Calculated properties

Task: estimate the DFT (r2SCAN) result for Ir<sub>i</sub> in iridium monosilicide (Pnma, No. 62) (remark: this method missed its lab check on diffusion in compounds; the perfect crystal would probably distort at 0 K; a lower path may exist; the crystal distorts easily, so it may depend on the cell; may not be converged with the cell's size).
Answer: diffusion activation energy Q along the a axis, defect formation plus migration, stoichiometric composition at 300 °C 4.16 eV and E<sub>a</sub> of diffusion along [001], formation energy included, stoichiometric material at 300 °C 4.16 eV